Simulation summary

Within r2SCAN+rVV10, the etch reaction MnCl2(s) + 2 CNCH3(g) → MnCl2(CNCH3)2(g) of solid MnCl<sub>2</sub> (R-3m) is found to have an overall ΔE per removed atom of 0.40 eV.